DFT results

TiCo$_{6}$Si$_{2}$Ge$_{4}$ in P-6m2; DFT (LDA) (remark: doubtful: it includes the strain energy of another functional's geometry); E$_{mix}$ (ref. TiCo$_{6}$Ge$_{6}$ and TiCo$_{6}$Si$_{6}$, both P6/mmm) -1.847 meV/atom
TiCo$_{6}$Si$_{5}$Ge in P-6m2; LDA (VWN) (remark: doubtful: it includes the strain energy of another functional's geometry); E$_{mix}$ (ref. TiCo$_{6}$Ge$_{6}$ and TiCo$_{6}$Si$_{6}$, both P6/mmm) 11.18 meV/atom